DFT results

polar orthorhombic (Pca21) ZrO2 with Y on 12.5% of the cation sites and compensating vacancies on 3.12% of the O sites ((001) film at +2% biaxial strain, one quasi-random Zr28Y4O62 cell) was studied in r²SCAN (remark: not checked against measurements; a more distorted form of the stress-free polar phase is lower), where its a lattice parameter equals 5.404 Å, its lattice constant b equals 5.215 Å and its lattice constant c equals 5.105 Å.
Within PBEsol, wurtzite Al$_{0.75}$Sc$_{0.25}$N with substitutional Be on 18.8% of cations, charge-compensated by N vacancies on 6.25% of the N sublattice (stress-free, one quasi-random Al27Sc12Be9N45 cell, uniform polarization reversal through the layered hexagonal structure) (remark: not checked against measurements) is found to have a ferroelectric switching energy barrier of 62.1 meV per formula unit, an end-point energy difference of the switching path (final minus initial) at fixed dopant arrangement of 7.1 meV per formula unit and a spontaneous polarization P$_s$ (half the switched charge along c) of 88.6 μC/cm².